Calculated properties

* PuAl$_{3}$ intermetallic (#221), neutral missing aluminum atom (v$_\text{Al}$), 32-atom supercell, Pu-rich conditions: PET-OMat-S (machine-learned potential) formation enthalpy 1.5 eV
* YSc$_{6}$InN$_{8}$ (yttrium scandium indium nitride) (#160), neutral missing nitrogen atom (v$_\text{N}$) (site 1 of 8), vs. pure elements, 48 atoms/cell: DFT (r2SCAN) formation enthalpy 3.8 eV